1. isolated Ru adatom at the A-type step (square microfacet) of Ru(0001), with every third edge site occupied by Mn: transition-state theory on r2SCAN+rVV10 with PBEsol's prefactor (remark: this method missed its lab check on barriers; the added element's arrangement is assumed) step-edge diffusion hop rate per path along the lower side of the step at 25 °C 2.5e-09 s⁻¹, step-edge diffusion hop rate per path along the lower side of the step at 100 °C 4.7e-05 s⁻¹, step-edge diffusion hop rate per path along the lower side of the step at 250 °C 3.6 s⁻¹, step-edge diffusion hop rate per path along the lower side of the step at 400 °C 1800 s⁻¹
2. isolated Ag adatom at the A step of stepped Pd(111) (square microfacet): transition-state theory on RPBE with PBEsol's prefactor (remark: the same calculation in r2SCAN+rVV10 missed its lab check on barriers; the slab's magnetism may be an artefact) step-edge diffusion hop rate per path along the lower side of the step at 25 °C 2.2e+08 s⁻¹, step-edge diffusion hop rate per path along the lower side of the step at 100 °C 1.5e+09 s⁻¹, step-edge diffusion hop rate per path along the lower side of the step at 250 °C 1.3e+10 s⁻¹, step-edge diffusion hop rate per path along the lower side of the step at 400 °C 4.3e+10 s⁻¹